| crystal | symmetry | case | functional | remark | result |
|---|---|---|---|---|---|
| Ag-Cu compound Ag7Cu | No. 65 | (100)-oriented surface, 7.8 Å thick layer | optPBE-vdW | doubtful: it includes the strain energy of another functional's geometry | surface energy σ 1.03 J m⁻² |
| In3Al2P4As | No. 5 | - | PET-OMAD-S (machine-learned potential) | - | softest optical mode frequency at q = 0 (negative if unstable) 73.79 cm⁻¹ |
| La-Cu-Zn compound La5Cu4Zn | No. 123 | (110)-oriented surface, 5.1 Å thick layer | r²SCAN | - | mean nearest-neighbour distance 2.845 Å; z_max − z_min of the slab's atomic positions 2.975 Å; shortest interatomic distance 2.809 Å |
| CuBiIn4Se8 | R3m | neutral In vacancy (4-fold site), 28-atom cell | r2SCAN+D3(BJ)-ATM | doubtful: the moment doesn't fit the electron count, so bands are partly filled on this k-mesh | cell spin magnetic moment 0.782 μ_B; highest spin magnetic moment among all atomic sites 0.137 μ_B |
| nickel indium oxide Ni2InO4 | No. 141 | Cu substituting for Ni, 1 of 8 replaced | r²SCAN | doubtful | mean density of states in a window of roughly ±0.4 eV centred on E_F 0.336 states/eV per atom; spin polarization near the Fermi level 96.14 %; cell spin magnetic moment 9 μ_B; highest spin magnetic moment among all atomic sites 1.403 μ_B |
| Sc2PBi(11-20) | No. 166 | 3.8 Å thick layer | r²SCAN | - | calculated E_g 0.79 eV |
| V2Rh3 | Immm | - | PBEsol | - | elastic-constant Debye temperature T_D 439.3 K |
| Cu3N | Pm-3m | Sb substituting for Cu, 1 in 24 | PET-OMat-S (machine-learned potential) | - | energy of substitution 1.45 eV |
| magnesium mercury zinc sulfide MgHg2ZnS4 | No. 160 | (11-20)-oriented surface, 4.0 Å thick layer | HSE06 | - | E_vac − E_VBM 6.53 eV |
| Ca-La-Pd compound CaLa2Pd2 | No. 127 | (101)-oriented surface, 12.7 Å thick layer | HSE06 | - | work function Φ 2.78 eV |
| Pd-Au-Bi compound Pd5Au4Bi | No. 123 | (110)-oriented surface, 9.5 Å thick layer | HISS | - | mean density of states in a window of roughly ±0.2 eV centred on E_F 0.237 states/eV per atom |
| Mg-Ti-Pt compound MgTi2Pt2 | No. 127 | (100)-oriented surface, 7.5 Å thick layer | HSE12s | - | mean density of states in a window of roughly ±0.2 eV centred on E_F 0.626 states/eV per atom |
| niobium tin sulfide NbSn3S8 | No. 10 | two-dimensional (2D) nanosheet, 2-layer-thick film | HSEsol | - | work function Φ 5.85 eV |
| beryllium cadmium mercury sulfide BeCd2Hg2S5 | No. 1 | - | evGW0@r2SCAN | - | calculated E_g 1.86 eV |
| mercury zinc selenide HgZn5Se6 | No. 146 | - | HSE06 | - | calculated largest spacing between adjacent energy levels near the Fermi level 1.894 eV; calculated occupied-unoccupied gap 1.894 eV |
| Zn3SSeTe | No. 44 | neutral S vacancy, 30-atom simulation cell, with respect to the elemental phases | SevenNet-l3i5 (machine-learned potential) | - | defect formation enthalpy ΔH_f 3.40 eV |